crystal & case & functional & remark & result \\
\hline
adsorbed HCOOH on a dried amorphous SiO2 surface having strained, exposed Si atoms and 1.4 free OH groups per nm² & molecularly adsorbed at 0.69 per nm² & HSE06-D3//r2SCAN+rVV10 & the same calculation in r2SCAN+rVV10 missed its lab check; one small patch, and a learned potential made the glass; the surface is metastable, as it has a lower form; at best metastable, as a reacted form is lower in r2SCAN+rVV10 & adsorption energy, negative when adsorption is favourable -0.95 eV \\
O2 on Ru(0001) in the presence of preadsorbed acac (1.9 ligands/nm²) & 1.59 nm² cell, acac: acetylacetonate & RPBE//rev-vdW-DF2 & the same calculation in rev-vdW-DF2 missed its lab check on clean surfaces; an adsorbed state may be short-lived & surface binding energy of the adsorbate, Eb (negative if bound) -1.41 eV \\
HfCl4 adsorbed on chlorinated α-Al2O3(0001), with 5.1 terminal Cl and 5.1 bridging OH per nm² & molecularly adsorbed at 0.73 per nm² & HSE06-D3//r2SCAN+rVV10 & not checked against measurements & adsorption energy, negative when adsorption is favourable -0.51 eV \\
CF4 on the 2×1 reconstructed Si(100) surface terminated by one F per dimer atom & molecularly adsorbed at 0.85 per nm² & r2SCAN+rVV10 & not checked against measurements & adsorption energy, negative when adsorption is favourable -0.27 eV \\